First-principles data

RPBE run on V solute at the Σ9(114)[1-10] STGB in bcc Mo, one solute atom per 0.84 nm² (remark: only its sign in r2SCAN was checked against measurements) finished: Rice-Wang embrittlement energy per solute atom, signed negative for embrittlers and positive for cohesion enhancers, solute not redistributed after cleavage = 0.28 eV
PBEsol run on Sn at the Σ5 (210)/[001] symmetric tilt GB in body-centred cubic W, one solute atom per 0.90 nm² (remark: only its sign in r2SCAN was checked against measurements) finished: solute-induced change in the work of separation per solute atom in the Rice-Wang model, lowest-energy site on either fracture surface (negative = embrittling) = -2.82 eV
r2SCAN run on W at the Cu(111)/TaN(0001) coincidence interface with N-terminated WC-type TaN, one solute atom per 0.66 nm², matched at 4:3 surface cells, rotated by 30°, TaN strained by -0.6% and -0.6% (remark: this method missed its lab check; an idealized interface, with no sites tried inside the TaN; the two sides sheared, so it depends on the coverage; the fracture surfaces are metastable) finished: solute-induced change in the work of separation per solute atom in the Rice-Wang model, solute on the Cu side after fracture (negative = embrittling) = 2.34 eV, change in work of separation per unit area (solute on the Cu fracture surface) = 0.56 J m-2
r2SCAN run on substitutional Mo on the Si site at the Si-terminated CoSi2(111)/Ta-terminated WC-type TaN(0001) coincidence interface, one solute atom per 0.86 nm², matched at 7:12 surface cells, rotated by 10.9°, TaN strained by -2.2% and -2.2% (remark: this method missed its lab check; an idealized interface, with no sites tried inside the TaN; may depend strongly on the coverage; the conductor would break within itself first) finished: Rice-Wang ΔW_sep per solute, solute retained on the cleaved CoSi2 surface (< 0 embrittling) = 0.05 eV, solute-induced change in the work of separation per unit area, with the solute left on the CoSi2 fracture surface = 0.01 J m-2
PBEsol run on Cu-site Ru at the symmetric tilt grain boundary with (112) boundary plane and [1-10] tilt axis in θ-CuAl2, one solute atom per 0.83 nm² (remark: not checked against measurements; the fracture surfaces are metastable) finished: solute-induced change in the work of separation per solute atom in the Rice-Wang model, lowest-energy site on either fracture surface (negative = embrittling) = 0.63 eV
r2SCAN run on Si segregated to the coincidence interface between Ir(111) and Ti(0001), one solute atom per 1.02 nm², matched at 16:13 surface cells, rotated by 13.9°, Ti strained by 2.7% and 2.7% (remark: this method missed its lab check; an idealized interface, with no sites tried inside the Ti; the interface's composition is only metastable; a lower structure may exist; the conductor would break within itself first) finished: solute-induced change in the work of separation per solute atom in the Rice-Wang model, solute on the Ti side after fracture (negative = embrittling) = 0.27 eV, change in work of separation per unit area (solute on the Ti fracture surface) = 0.04 J m-2
r2SCAN run on C atom replacing Si at the coincident-lattice interface between orthorhombic Pnma NiSi(010) and TaN(0001) of WC structure type with Ta termination, one solute atom per 1.42 nm², matched at 5:19 surface cells, rotated by 7.4°, TaN strained by 3.5% and -3% (remark: this method missed its lab check; an idealized interface, with no sites tried inside the TaN; the host has moments that may be an artifact; the conductor would break within itself first) finished: Rice-Wang ΔW_sep per solute, solute retained on the cleaved NiSi surface (< 0 embrittling) = 0.49 eV, solute-induced change in the work of separation per unit area, with the solute left on the NiSi fracture surface = 0.06 J m-2
r2SCAN run on Si substituting for Ta at the (10-11) twin boundary in WC-type TaN, one solute atom per 0.90 nm² (remark: not checked against measurements) finished: Rice-Wang embrittlement energy per solute atom, signed negative for embrittlers and positive for cohesion enhancers, solute not redistributed after cleavage = -2.51 eV, Δ(2γ_int), solute left at its as-cleaved site = -0.45 J m-2, E_seg^FS (substitutional in bulk TaN → as-cleaved surface site, negative = bound) = -3.85 eV
PBEsol run on molybdenum substituting for nickel at the coincidence interface of NiAl(110) with body-centered cubic tantalum (110), one solute atom per 0.70 nm², matched at 2:3 surface cells, rotated by 0°, Ta strained by 0.1% and 0.1% (remark: the same calculation in r2SCAN missed its lab check; an idealized interface, with no sites tried inside the Ta; the conductor would break within itself first) finished: solute-induced change in the work of separation per solute atom in the Rice-Wang model, solute on the Ta side after fracture (negative = embrittling) = 1.37 eV
PBEsol run on interfacial Ge in the Ir(111)/Ti-TiN(111) coincidence interface (Ti-terminated TiN), one solute atom per 1.02 nm², matched at 16:13 surface cells, rotated by 13.9°, TiN strained by 0.8% and 0.8% (remark: the same calculation in r2SCAN missed its lab check; an idealized interface, with no sites tried inside the TiN; the conductor would break within itself first) finished: Rice-Wang ΔW_sep per solute, solute retained on the cleaved TiN surface (< 0 embrittling) = -1.00 eV
PBEsol run on Al3Sc(111)/α-quartz SiO2(0001) CSL heterointerface (O-terminated SiO2) with interstitial F, one solute atom per 0.87 nm², matched at 3:4 surface cells, rotated by 30°, SiO2 strained by 1.7% and 1.7% (remark: the same calculation in r2SCAN missed its lab check; an idealized interface, with no sites tried inside the SiO2; the partner has distorted; a lower structure may exist; on the faces it's nearly two separate defects; the conductor would break within itself first; the fracture surfaces are metastable; the bare oxygen-rich face may have a lower form) finished: Rice-Wang ΔW_sep per solute, solute retained on the cleaved Al3Sc surface (< 0 embrittling) = -0.07 eV
PBEsol run on TiSi2 (Strukturbericht C54), (101) twin boundary, P on Ti site, one solute atom per 0.80 nm², with a the shortest axis and c the longest (remark: not checked against measurements) finished: solute-induced change in the work of separation per solute atom in the Rice-Wang model, lowest-energy site on either fracture surface (negative = embrittling) = -2.68 eV
PBEsol run on S impurity at the (10-13) symmetric tilt boundary with [1-210] tilt axis in hexagonal close-packed Ru, one solute atom per 0.67 nm² (remark: only its sign in r2SCAN was checked against measurements) finished: solute-induced change in the work of separation per solute atom in the Rice-Wang model, lowest-energy site on either fracture surface (negative = embrittling) = -3.44 eV
RPBE run on Mn substituting for Al at the coincidence interface of RuAl(110) with N-terminated TiN(111), one solute atom per 1.64 nm², matched at 13:21 surface cells, rotated by 11.3°, TiN strained by 1.7% and -1.2% (remark: the same calculation in r2SCAN missed its lab check; an idealized interface, with no sites tried inside the TiN) finished: Rice-Wang ΔW_sep per solute, solute retained on the cleaved RuAl surface (< 0 embrittling) = -0.04 eV
PBEsol run on Mo-doped Ir(111)/bcc Ta(110) coincidence interface, one solute atom per 0.77 nm², matched at 6:5 surface cells, rotated by 19.5°, Ta strained by 0.8% and -1.3% (remark: the same calculation in r2SCAN missed its lab check; an idealized interface, with no sites tried inside the Ta; the conductor would break within itself first) finished: solute-induced change in the work of separation per solute atom in the Rice-Wang model, solute on the Ir side after fracture (negative = embrittling) = -0.41 eV
PBEsol run on Zn segregated to the coincidence interface between Mo(110) and Ru(0001), one solute atom per 1.05 nm², matched at 15:16 surface cells, rotated by 24.7°, Ru strained by 3% and 0.9% (remark: the same calculation in r2SCAN missed its lab check; an idealized interface, with no sites tried inside the Ru) finished: solute-induced change in the work of separation per solute atom in the Rice-Wang model, solute on the Mo side after fracture (negative = embrittling) = -0.55 eV
r2SCAN run on Pd segregant at the Σ11 (332)[1-10] STGB in fcc Cu, one solute atom per 1.20 nm² (remark: only its sign was checked against measurements) finished: Rice-Wang embrittlement energy per solute atom, signed negative for embrittlers and positive for cohesion enhancers, solute not redistributed after cleavage = 0.12 eV, Δ(2γ_int), solute left at its as-cleaved site = 0.02 J m-2
r2SCAN run on Ti-for-Al substitution at the coincidence-type interphase boundary between (110)-oriented NiAl and (0001)-oriented Ru, one solute atom per 0.93 nm², matched at 8:15 surface cells, rotated by 30°, Ru strained by -0.2% and -2.2% (remark: this method missed its lab check; an idealized interface, with no sites tried inside the Ru; the conductor would break within itself first) finished: Rice-Wang ΔW_sep per solute, solute retained on the cleaved NiAl surface (< 0 embrittling) = 0.21 eV, solute-induced change in the work of separation per unit area, with the solute left on the NiAl fracture surface = 0.04 J m-2
RPBE run on Mg at the coincidence boundary between Mo (110) and 3C-SiC (111) terminated by Si, one solute atom per 0.84 nm², matched at 6:5 surface cells, rotated by 19.5°, SiC strained by 2.3% and 0.2% (remark: the same calculation in r2SCAN missed its lab check; an idealized interface, with no sites tried inside the SiC) finished: solute-induced change in the work of separation per solute atom in the Rice-Wang model, solute on the Mo side after fracture (negative = embrittling) = -0.86 eV
RPBE run on Ru substituting for Al at the coincidence interface of NiAl(110) with N-terminated wurtzite AlN(000-1), one solute atom per 0.93 nm², matched at 8:11 surface cells, rotated by 12.4°, AlN strained by 3.7% and -2.7% (remark: the same calculation in r2SCAN missed its lab check; an idealized interface, with no sites tried inside the AlN; the conductor would break within itself first) finished: Rice-Wang ΔW_sep per solute, solute retained on the cleaved NiAl surface (< 0 embrittling) = 0.09 eV
RPBE run on interfacial B in the Rh(111)/SiO2(0001) coincidence interface (crystalline SiO2, α-quartz structure, O-terminated), one solute atom per 0.81 nm², matched at 13:4 surface cells, rotated by 13.9°, SiO2 strained by -1.5% and -1.5% (remark: the same calculation in r2SCAN missed its lab check; an idealized interface, with no sites tried inside the SiO2; a lower, rearranged form isn't counted; the fracture surfaces are metastable; the bare oxygen-rich face may have a lower form) finished: solute-induced change in the work of separation per solute atom in the Rice-Wang model, solute on the Rh side after fracture (negative = embrittling) = 1.88 eV
RPBE run on W substituting for Co at the coincidence interface of Si-terminated CoSi2(111) with β-Si3N4(0001), one solute atom per 0.49 nm², matched at 4:1 surface cells, rotated by 0°, Si3N4 strained by -1.2% and -1.2% (remark: the same calculation in r2SCAN missed its lab check; an idealized interface, with no sites tried inside the Si3N4; depends on the coverage, as the cell is narrow; the fracture surfaces are metastable) finished: Rice-Wang ΔW_sep per solute, solute retained on the cleaved CoSi2 surface (< 0 embrittling) = 0.20 eV
PBEsol run on Si segregated to the coincidence interface between Rh(111) and Ti(0001), one solute atom per 1.00 nm², matched at 16:13 surface cells, rotated by 13.9°, Ti strained by 1.6% and 1.6% (remark: the same calculation in r2SCAN missed its lab check; an idealized interface, with no sites tried inside the Ti; a lower structure may exist; the conductor would break within itself first) finished: solute-induced change in the work of separation per solute atom in the Rice-Wang model, solute on the Ti side after fracture (negative = embrittling) = 1.03 eV
RPBE run on N at the coincidence interface of Cu(111) with N-terminated wurtzite AlN(000-1), one solute atom per 0.72 nm², matched at 13:9 surface cells, rotated by 13.9°, AlN strained by -2.2% and -2.2% (remark: the same calculation in r2SCAN missed its lab check; an idealized interface, with no sites tried inside the AlN; the cell's two interfaces act on each other across the thin layer; the fracture surfaces are metastable; the conductor would break within itself first; includes a transfer of charge that parted faces wouldn't have) finished: Rice-Wang ΔW_sep per solute, solute retained on the cleaved AlN surface (< 0 embrittling) = -2.40 eV